Within HSE06 ΔSCF on r²SCAN+rVV10 geometries, a surface Ga atom (bonded to 4 N, and to Al of the adsorbate; 1.1 Å below the adsorbate-free surface's top heavy atom) beside reacted AlMe3 (split into CH3Al (on Ga and N) and 2 × CH3 (on Ga)) on bare GaN(10-10) (coverage 1.01 per nm²) (remark: its lab check passed, but had no case like this; other products may be lower) is found to have a core-level Ga 2p3/2 binding-energy shift (relative to the substrate's own line) of 0.22 eV. Within PBEsol ΔSCF on r²SCAN+rVV10 geometries, a Ga atom (in CH4GaO; bonded to O and C, and to 2 O of the surface) of the adsorbed product of the step O-GaMe2* + H2O → O-GaMe(OH)* + CH4 (earlier: GaMe3 binds at O-H and loses Me as CH4) on OH-terminated β-Ga2O3(010) with 5.8 terminal and 5.8 bridging hydroxyls per nm² (adsorption density 0.73 nm⁻²) (remark: not checked against measurements; the product may have lower forms) is found to have a core-level Ga 2p3/2 binding-energy shift (relative to Ga bonded to 3 C in gaseous GaMe3) of -0.32 eV.